DFT results

[r2SCAN] Pd₅InGe (space group P4/nmm): formation enthalpy = -0.51 eV per atom
[r²SCAN+rVV10] Ca₂BCF₃ (space group Pcca): formation enthalpy = -2.91 eV per atom
[r2SCAN] Rb₃TeO₃F₃ (space group R3): formation enthalpy = -2.13 eV per atom
[r²SCAN+rVV10] Na2Ba2Pt (space group P63/mmc), no spin: formation enthalpy = -0.28 eV per atom